Simulation summary

## Hg₂ZnCdS₄ in Cm, monoclinic
DFT-PBEsol results
volume: 23.6 Å^3/atom

## alpha-Ga2O3 in R-3c, Au substituting for Ga, 1 in 16
DFT-HSE06 results
calculated largest energy gap near the Fermi level: 2.435 eV
calculated energy gap between occupied and unoccupied states: 2.435 eV
total spin moment per cell: 2 μ_B
max. atomic spin moment ms: 0.962 μ_B
observed: undoped Ga2O3 (α, corundum, R-3c): band gap = 5.1 eV

## V2Ir9Zn in P4/mmm, Ga substituting for Zn, 1 in 4
DFT-PBEsol results
mean density of states in a window of roughly ±0.4 eV centred on EF: 0.756 states/eV per atom

## Zr₂Ti₂CrN₅ in I4/mmm, tetragonal, neutral Vac(N) (next to 1 Cr, 1 Ti and 4 Zr), cell size N_atoms = 50
PBEsol+DMFT results
largest paramagnetic-state d-shell local moment at long times: 3.493 μ_B
max. d-shell μ_inst: 3.728 μ_B

## TiMo3STe7 in Pm, neutral Mo-on-Te antisite (site 4 of 7), 24-atom cell
DFT-HSE06 results
mean density of states in a window of roughly ±0.4 eV centred on EF: 0.380 states/eV per atom

## LaBi₂O₄I in P4/mmm, tetragonal, neutral I(Bi), vs. pure elements, 32 atoms/cell
SevenNet-0 (machine-learned potential) results
formation energy E_f: 2.84 eV

## double perovskite Ca₂CoTeO₆(0 1 0) surface, 5.6 Å thick film
DFT-r2SCAN results
surface energy: 1.25 J/m2

## SrPd₂InSi in P4/nmm, tetragonal
DFT-PBEsol results
mean density of states in a window of roughly ±0.4 eV centred on EF: 0.534 states/eV per atom

## TiIn₂(1 0 0) surface in Cmmm, orthorhombic, 8.5 Å thick film
DFT (LDA) results
work function Φ: 4.49 eV

## Mg4NbPd5 in P4/mmm, (110) surface, 8.3 Å film
DFT-HSE06 results
remark: doubtful: it includes the strain energy of another functional's geometry
surface energy: 1.32 J/m2

## Hf₃Pd₄ in R3̄, rhombohedral, neutral Hf(Pd) (12-fold site), Hf-rich case, periodic cell with 28 atoms
DFT-r2SCAN results
formation energy E_f: 1.32 eV

## Sr2InAs2 in Cc, neutral As-on-In antisite, 30-atom cell, from the pure elements
DFT-r2SCAN results
formation energy E_f: 0.30 eV

## cubic Rb₂HgC₄N₄, B(C), substitution level 1/16
DD-r²SCANH results
calculated energy gap between occupied and unoccupied states: 4.764 eV
total spin moment per cell: 1 μ_B
max. atomic spin moment ms: 0.370 μ_B

## ScCu4Ga3O8 in P2/m, neutral O vacancy (site 3 of 4), 32-atom cell, from the pure elements
BLYP results
remark: doubtful: it includes the strain energy of another functional's geometry
formation energy E_f: 4.44 eV

## VMoNi₁₄ in Imm2, orthorhombic
DFT-r2SCAN results
average bond length from Mo to its 12 closest atoms: 2.499 Å

## CdCN2 in R-3m, (11-20) surface, 12.3 Å film
GAM results
remark: doubtful: it includes the strain energy of another functional's geometry
surface energy: 0.45 J/m2

## UTi2O6 in C2/m
PBEsol+SOC results
remark: doubtful
mean density of states in a window of roughly ±0.2 eV centred on EF: 0.775 states/eV per atom

## CaMnAsH in P4/nmm, (100) surface, 5.7 Å film
DFT-PBEsol results
mean density of states in a window of roughly ±0.2 eV centred on EF: 0.406 states/eV per atom
spin polarization near the Fermi level: -31.48 %
max. atomic spin moment ms: 2.807 μ_B

## Y₃Ag₃Ga₈ in C2/m, monoclinic, Ca(Y) (17-fold site), substitution level 1/6
DFT-PBEsol results
substitutional energy: 0.33 eV

## IrRh₂Ni₂Al₅ in R3m, rhombohedral
DFT-PBEsol results
volume: 12.7 Å^3/atom

## Mg₃V₂O₈ (magnesium orthovanadate) in Cmce, orthorhombic, Ti(Mg) (site 2 of 2), substitution level 1/6
DFT-PBEsol results
substitutional energy: 0.32 eV

## Tl₂Cu₂SnSe₄(1 1 0) surface in Fmm2, orthorhombic, 4.0 Å thick film
SOGGA results
CBM depth below vacuum: 4.15 eV

## MgPt₂Si₂ in C2/m, monoclinic, neutral Pt(Mg), cell size N_atoms = 30
r²SCAN+SOC results
mean density of states in a window of roughly ±0.4 eV centred on EF: 0.281 states/eV per atom

## Mg3Zn8Al in Cm, neutral Al-on-Mg antisite (next to 1 Al, 3 Mg and 12 Zn), 36-atom cell, from the pure elements
PET-OMAD-S (machine-learned potential) results
formation energy E_f: 0.64 eV